formula & space group & case & functional & remark & substitutional energy [eV] \\
\hline
tetragonal Al$_{2}$CS & P$\bar{4}$m2 & As$_{\mathrm{C}}$, site fraction 1/8 & HSE06 hybrid DFT & doubtful: it includes the strain energy of another functional's geometry & -0.2 \\
rhombohedral Ru$_{6}$NiAl$_{7}$ & R$\bar{3}$ & Hg$_{\mathrm{Al}}$ (next to 2 Ni and 6 Ru), site fraction 1/14 & r2SCAN meta-GGA & doubtful & 3.4 \\
hexagonal ordered Hf$_{0.5}$Zr$_{0.5}$As$_{0.5}$P$_{0.5}$ & P6$_{3}$mc & Sb$_{\mathrm{P}}$, site fraction 1/8 & PET-OMAD-S (machine-learned potential) & - & 2.6 \\
cubic Cs$_{2}$ThCl$_{6}$ & Fm$\bar{3}$m & Rb$_{\mathrm{Cs}}$, site fraction 1/8 & OFR2 & doubtful: it includes the strain energy of another functional's geometry & 0.3 \\
L12 TiPt$_{3}$ & Pm$\bar{3}$m & Ru$_{\mathrm{Ti}}$, site fraction 1/8 & DFT-LDA & doubtful & 4.3 \\
tetragonal Ag$_{5}$Al$_{3}$ & P$\bar{4}$m2 & Si$_{\mathrm{Al}}$ (next to 8 Ag and 4 Al), site fraction 1/12 & PET-OMAD-S (machine-learned potential) & - & 0.7 \\
NbS3-I & P-1 & Cr substituting for Nb (site 1 of 2), 1 in 8 & r2SCAN meta-GGA & doubtful: it includes the strain energy of another functional's geometry & 1.6 \\
orthorhombic Hg$_{5}$Zn$_{2}$Te$_{7}$ & F222 & Al$_{\mathrm{Hg}}$ (site 1 of 3), site fraction 1/10 & HSE06 hybrid DFT & doubtful: it includes the strain energy of another functional's geometry & 0.2 \\
stannite-type Cu$_{2}$ZnGeSe$_{4}$ & - & As$_{\mathrm{Se}}$, site fraction 1/16 & GGA-PBEsol & - & 0.9 \\
trigonal ordered W$_{0.75}$Mo$_{0.25}$Se$_{0.75}$Te$_{1.25}$ & P3m1 & Nb$_{\mathrm{W}}$ (next to 6 Se), site fraction 1/9 & r2SCAN meta-GGA & doubtful: it includes the strain energy of another functional's geometry & -1.5 \\
cubic Sc$_{4}$Ir$_{7}$Ge$_{6}$ & Im$\bar{3}$m & Ti$_{\mathrm{Sc}}$, site fraction 1/8 & r2SCAN meta-GGA & - & 1.2 \\
Ba2HfNbO6 & I4/mmm & Se substituting for O, 1 in 18 & SevenNet-0 (machine-learned potential) & - & 4.7 \\
cubic TiRh$_{7}$ & Fm$\bar{3}$m & Zr$_{\mathrm{Ti}}$, site fraction 1/4 & HSE06 hybrid DFT & - & -0.2 \\
Ni3Sn-type Ti$_{3}$In & - & Ta$_{\mathrm{In}}$, site fraction 1/6 & r2SCAN meta-GGA & - & 1.1 \\
orthorhombic Pd$_{3}$Se & Cmcm & Br$_{\mathrm{Se}}$, site fraction 1/8 & HSE06 hybrid DFT & - & 1.3 \\
cubic TiAuAl & F$\bar{4}$3m & Sc$_{\mathrm{Ti}}$, site fraction 1/8 & r2SCAN meta-GGA & - & -0.3 \\
rhombohedral Mg$_{2}$Cu$_{3}$Ge & R$\bar{3}$m & Al$_{\mathrm{Ge}}$, site fraction 1/4 & GGA-PBEsol & - & -0.3 \\
orthorhombic CuAlSeTe & I2$_{1}$2$_{1}$2$_{1}$ & S$_{\mathrm{Se}}$, site fraction 1/8 & HSE06 hybrid DFT & doubtful: it includes the strain energy of another functional's geometry & -0.1 \\
Ti3Mo3Al2 & R32 & W substituting for Mo, 1 in 12 & PET-OMAD-S (machine-learned potential) & - & 0.3 \\
La2ScInO6 & P21/c & Zr substituting for In, 1 in 4 & r2SCAN meta-GGA & - & -3.1 \\
rhombohedral Co$_{2}$AuSi$_{4}$ & R$\bar{3}$m & Cd$_{\mathrm{Au}}$, site fraction 1/4 & r2SCAN meta-GGA & - & 0.2 \\
tetragonal Sc$_{2}$AuAg$_{3}$ & P4mm & Pb$_{\mathrm{Ag}}$ (next to 5 Ag and 5 Sc), site fraction 1/12 & r²SCAN-L & doubtful: it includes the strain energy of another functional's geometry & 0.3 \\
Ga7AlAs8 & Cmm2 & Ge substituting for As (site 1 of 4), 1 in 16 & r2SCAN meta-GGA & doubtful & 1.4 \\
orthorhombic Cd$_{6}$ZnS$_{7}$ & F222 & Hg$_{\mathrm{Cd}}$ (site 1 of 3), site fraction 1/12 & WC & doubtful: it includes the strain energy of another functional's geometry & 0.9 \\